{"compound": "monoclinic HfO2", "space_group": "P21/c", "system": "Si on Hf's site, net spin 0 μB at charge 0 and 1 μB at charge -1, in a metastable form at charge 0", "method": "r2SCAN", "remark": "such energies were too low in their lab check", "vertical photoionisation energy for electron release from charge state -1 [eV]": 2.69}
{"compound": "scission of Al(CH3)F2* into Al(CH3)F* and F* on γ-TiAl(110) terminated by Al", "method": "r²SCAN+rVV10//rev-vdW-DF2", "remark": "this method puts whole depositions too far uphill; the slab's lower magnetic state isn't used", "reaction energy at infinite separation of the adsorbed species [eV]": 0.51}
{"compound": "two-atom system of uncharged Cr and Co in free space", "system": "lowest state found, E(AB) − E(A) − E(B)", "method": "scalar-relativistic LDA", "remark": "not checked against measurements", "interatomic potential at 1.8 Å [eV]": -2.519, "interatomic potential at 2 Å [eV]": -2.458}
{"compound": "single N-for-O substitution in a low-density model of amorphous InGaZnO4 at 5.24 g/cm³", "system": "at an O position whose bonds measured 1.80 and 1.87 Å to Ga and 1.95 Å to Zn before the defect was introduced", "method": "DD-PBE0", "remark": "a learned potential made the glass; not checked against measurements, and a related check on crystals missed; one site in one model", "E_CBM - E(+/-) [eV]": 1.54, "E(+/-) - E_VBM [eV]": 2.06}
{"compound": "SiOH* → OH* + Si* on Ru(10-15)", "method": "harmonic transition-state theory on RPBE//rev-vdW-DF2", "log10 k_fwd (s⁻¹) at 200 °C": 1.6, "log10 k_fwd (s⁻¹) at 300 °C": 3.5, "log10 k_fwd (s⁻¹) at 400 °C": 4.9, "300 °C reverse rate constant per site at unit coverages, log10(k/s⁻¹)": 4.7}
{"compound": "reaction [WO(OH)(H2O)4]²⁺ ⇌ [WO(OH)2(H2O)3]⁺ + H⁺ in aqueous solution", "method": "r²SCAN-D4/SMD//B3LYP-D4 with no outer waters and a literature proton hydration energy", "remark": "the same calculation in ωB97M-V/SMD missed its lab check; the method's mean absolute error on like measurements is 4.0 log units", "acid dissociation constant (pKa) at 25 °C": -7.6}
{"compound": "ferroelectric t-KNbO3(001) (P4mm) between (001)-oriented rhodium plates with no voltage across them", "system": "17 cation planes thick, ending in KO, fcc Rh strained to fit the film, abrupt single-domain model", "method": "r²SCAN+rVV10", "remark": "the same calculation in HSE06 missed its lab check; a band edge is near the Fermi level in r2SCAN+rVV10, so carriers may spill into the film", "n-type SBH (polarization away from the interface) [eV]": 0.81, "EC − EF at the interface that the polarisation points towards [eV]": 0.16, "p-type SBH (polarization away from the interface) [eV]": 1.17, "hole Schottky barrier height with polarization pointing toward the interface [eV]": 1.82}
{"compound": "Si", "system": "V_Si–O_i, charge -1, spin 1/2, about C2v symmetry, nucleus: Si with 4 Si at 2.36 to 2.37 Å, 3.97 Å from the atom with the most spin, mean of 2 alike", "method": "r²SCAN on HSE06 geometries", "spin density integrated over the atom's Voronoi cell [electrons]": 0.026}
{"compound": "gaseous OsBr4", "system": "name: osmium tetrabromide", "method": "ωB97X-D3(BJ)", "remark": "a ground state's spin is unsure", "stockholder (Hirshfeld) charge on Os [e]": 0.25, "charge on each bromine atom by Hirshfeld partitioning [e]": -0.06}
{"compound": "TiNF adsorbed on TiN(100) exposing both N and Ti atoms", "method": "rev-vdW-DF2", "Bader net charge Q_ads [e]": -0.63, "work-function difference between the surface with and without the adsorbate, one adsorbate per 1.07 nm² [eV]": 0.71, "highest harmonic vibrational frequency of the adsorbate [1/cm]": 731}
{"compound": "amorphous ZrSiO4", "system": "reaction Zr-O + H2O → Zr-OH + H-O of one molecule with one Zr-O bond, at one 2.02 Å bond picked for a low product, with the attacked Zr bonded to 6 O, and the leaving O to 3 Zr at angles of 92° and 159° to the bond", "method": "PBE0-D3(BJ) on r²SCAN+rVV10 geometries", "remark": "barely checked against measurements; a learned potential made the glass; other bonds change too; probably about 0.2 eV too low, to judge by coupled cluster on molecules; the search is unsure in glasses with a metal; includes the molecule's move from another atom, where it may react more easily; the attacked bond doesn't fully break; a higher saddle may lie on the way", "reaction barrier measured from the molecule's most stable state beside the bond [eV]": 1.82}
{"compound": "a-InGaZnO (In:Ga:Zn = 1:1:2)", "system": "O atom (bonded to 2 In and 1 Zn; 3.03 Å from the defect) at an O vacancy (charge 0; the missing O was bonded to 2 In and 1 Ga; nearest metals In at 2.0 Å, In at 2.4 Å, Ga at 2.6 Å, Zn at 3.1 Å and In at 3.8 Å)", "method": "LAK on r²SCAN geometries", "remark": "such values missed their lab check; a learned potential made the glass", "C_Q(¹⁷O) [MHz]": 5.66}